crystal, symmetry, case, functional, computed band gap [eV], measured
LaRhO₃, "R-3c, No. 167", ISPIN = 1, HSE, 2.25, LaRhO3 (Pnma): band gap 1.6 eV
AgZnF₇, "Imma, No. 74", -, r²SCAN+rVV10, 0.46, -
GdBi₁₆InAs₆Te₁₈, "P1, No. 1", -, HSE, 0.55, -
benitoite-type BaTiSi₃O₉, -, -, HSE, 5.04, -
BN, "P-6m2, No. 187", -, HSE, 5.00, "BN (phase not stated): band gap 6.4 eV (300 K, indirect)"
Mg₅Ga₆SnSe₉S₆, "P31m, No. 157", -, HSE06+D3, 0.60, -
ordered Ge₀.₅Si₀.₅O₂, "C2, No. 5", -, HSE, 6.08, -
BaMg₂N₂, "P-3m1, No. 164", -, HSE, 1.94, -
HgZn₆O₇, "R3, No. 146", -, HSE, 1.62, -
Bi₃HfGeTa₁₁O₃₆, "P1, No. 1", -, r²SCANh, 4.22, -
GaS, "P-62c, No. 190", -, HSE, 2.69, "GaS (phase not stated): band gap 2.5 eV (indirect, bulk)"
CdTi₄(AsO₄)₆, "R-3, No. 148", -, HSE, 4.83, -
Mg₁₅BeSi₁₆As₂₄P₈, "P1, No. 1", -, r²SCANh, 1.96, -
Ca₂PbZrO₆, "P-1, No. 2", -, HSE, 3.51, -
SrO₂, "I4/mmm, No. 139", -, HSE, 4.67, -
CuAlTe₂, "Pmc2₁, No. 26", -, DD-RSH-CAM with spin-orbit coupling, 1.83, "CuAlTe2 (chalcopyrite, I-42d): band gap 2.06 eV (300 K)"
Ni7PdSi8, P-1, -, r²SCAN, 0.00, -
α-rhombohedral B, -, -, HSE, 2.10, "B (β (rhombohedral), R-3m): band gap 1.6 eV"
HfZr₂N₂Te, "P6₃/mmc, No. 194", -, r²SCAN, 0.00, -
Pd₃Te₂, "R32, No. 155", -, DFT-LDA, 0.00, -
LuTiO3, Pnma, -, HSE, 2.15, -
ZnSc₃Ga₅TiO₁₅, "C2/m, No. 12", -, DD-RSH-CAM with spin-orbit coupling, 5.92, -
beta-NaFeO2-type CdGeN₂, -, -, r²SCANh, 2.18, -
RbCaAl₃Si₅O₁₆, "P3, No. 143", -, HSE, 5.00, -